Calculated properties

LDA run on orthorhombic InGa5P6 (Pmm2, #25), neutral P_Ga defect (site 3 of 3), supercell size: 24 atoms, reference: pure elements (remark: doubtful: it includes the strain energy of another functional's geometry) finished: defect formation energy = 2.5 eV
PBEsol run on Na2ScSbS4 (P2/m) (remark: doubtful) finished: hole mass (harmonic mean over directions) = 0.387 m_e